Calculated properties

Task: estimate the r2SCAN+U shifted to the HSE06 gap result for NiFeNbO$_4$F$_2$ (Pm).
Answer: direct absorption onset at α = 1 μm⁻¹ 3.49 eV, calculated offset of the absorption onset above the band gap 0.21 eV, direct absorption onset at α = 10 μm⁻¹ 3.97 eV, direct optical absorption coefficient α at λ = 589 nm 0.00 per μm and limiting efficiency of a 0.5-micrometre-thick solar cell based on the direct absorption spectrum 1.5 %

Task: estimate the r2SCAN+rVV10 shifted to the HSE06 gap result for CdPuO$_2$(TeO$_3$)$_2$ (C2/m).
Answer: direct absorption onset at α = 1 μm⁻¹ 2.97 eV, calculated offset of the absorption onset above the band gap 0.25 eV, direct absorption onset at α = 10 μm⁻¹ 4.07 eV, direct optical absorption coefficient α at λ = 589 nm 0.00 per μm and limiting efficiency of a 0.5-micrometre-thick solar cell based on the direct absorption spectrum 4.1 %

Task: estimate the r2SCAN shifted to the HSE06 gap result for Rb$_2$BeSiO$_4$ (Fddd).
Answer: direct absorption onset at α = 1 μm⁻¹ 6.89 eV, calculated offset of the absorption onset above the band gap 0.79 eV, direct absorption onset at α = 10 μm⁻¹ 8.12 eV, direct optical absorption coefficient α at λ = 589 nm 0.00 per μm and limiting efficiency of a 0.5-micrometre-thick solar cell based on the direct absorption spectrum 0.0 %

Task: estimate the r2SCAN+U+rVV10 shifted to the HSE06 gap result for C2H9Cl2NNiO4 (P21).
Answer: direct absorption onset at α = 1 μm⁻¹ 5.55 eV, calculated offset of the absorption onset above the band gap 0.36 eV, direct absorption onset at α = 10 μm⁻¹ 6.01 eV, direct optical absorption coefficient α at λ = 589 nm 0.00 per μm and limiting efficiency of a 0.5-micrometre-thick solar cell based on the direct absorption spectrum 0.0 %

Q: What does r2SCAN+U+rVV10 shifted to the HSE06 gap give for TlCoInCl6 (C2)?
A: The direct absorption onset at α = 1 μm⁻¹ is 4.11 eV, the calculated offset of the absorption onset above the band gap is 0.35 eV, the direct absorption onset at α = 10 μm⁻¹ is 4.84 eV, the direct optical absorption coefficient α at λ = 589 nm is 0.00 per μm and the limiting efficiency of a 0.5-micrometre-thick solar cell based on the direct absorption spectrum is 0.1 %.

Task: estimate the r2SCAN+rVV10 shifted to the HSE06 gap result for C$_{11}$H$_9$NO$_4$ (P$\bar{1}$).
Answer: direct absorption onset at α = 1 μm⁻¹ 3.09 eV, calculated offset of the absorption onset above the band gap 0.09 eV, direct absorption onset at α = 10 μm⁻¹ 3.29 eV, direct optical absorption coefficient α at λ = 589 nm 0.00 per μm and limiting efficiency of a 0.5-micrometre-thick solar cell based on the direct absorption spectrum 3.7 %

Task: estimate the r2SCAN shifted to the HSE06 gap with spin–orbit coupling result for NaPb$_2$YBr$_8$ (P2/m).
Answer: direct absorption onset at α = 1 μm⁻¹ 3.59 eV, calculated offset of the absorption onset above the band gap 0.24 eV, direct absorption onset at α = 10 μm⁻¹ 3.75 eV, direct optical absorption coefficient α at λ = 589 nm 0.00 per μm and limiting efficiency of a 0.5-micrometre-thick solar cell based on the direct absorption spectrum 1.0 %

Task: estimate the r2SCAN shifted to the HSE06 gap result for CsIrPbH$_6$ (P3m1).
Answer: direct absorption onset at α = 1 μm⁻¹ 3.14 eV, calculated offset of the absorption onset above the band gap 0.21 eV, direct absorption onset at α = 10 μm⁻¹ 3.30 eV, direct optical absorption coefficient α at λ = 589 nm 0.00 per μm and limiting efficiency of a 0.5-micrometre-thick solar cell based on the direct absorption spectrum 2.9 %

Task: estimate the r2SCAN+rVV10 shifted to the HSE06 gap result for PtAl2Br4Cl4 (C2/m).
Answer: direct absorption onset at α = 1 μm⁻¹ 3.54 eV, calculated offset of the absorption onset above the band gap 0.24 eV, direct absorption onset at α = 10 μm⁻¹ 4.70 eV, direct optical absorption coefficient α at λ = 589 nm 0.00 per μm and limiting efficiency of a 0.5-micrometre-thick solar cell based on the direct absorption spectrum 0.9 %

Task: estimate the r2SCAN shifted to the HSE06 gap result for TlVO(SO$_4$)$_2$ (P2$_1$2$_1$2$_1$).
Answer: direct absorption onset at α = 1 μm⁻¹ 2.98 eV, calculated offset of the absorption onset above the band gap 0.26 eV, direct absorption onset at α = 10 μm⁻¹ 3.28 eV, direct optical absorption coefficient α at λ = 589 nm 0.00 per μm and limiting efficiency of a 0.5-micrometre-thick solar cell based on the direct absorption spectrum 4.3 %

Task: estimate the r2SCAN+rVV10 shifted to the HSE06 gap result for Nb(AsF6)F4 (P-1).
Answer: direct absorption onset at α = 1 μm⁻¹ 7.15 eV, calculated offset of the absorption onset above the band gap 0.13 eV, direct absorption onset at α = 10 μm⁻¹ 7.89 eV, direct optical absorption coefficient α at λ = 589 nm 0.00 per μm and limiting efficiency of a 0.5-micrometre-thick solar cell based on the direct absorption spectrum 0.0 %

Q: What does r2SCAN shifted to the HSE06 gap give for Ag$_2$InF$_5$ (Cmcm)?
A: The direct absorption onset at α = 1 μm⁻¹ is 3.48 eV, the calculated offset of the absorption onset above the band gap is 0.48 eV, the direct absorption onset at α = 10 μm⁻¹ is 5.96 eV, the direct optical absorption coefficient α at λ = 589 nm is 0.00 per μm and the limiting efficiency of a 0.5-micrometre-thick solar cell based on the direct absorption spectrum is 1.2 %.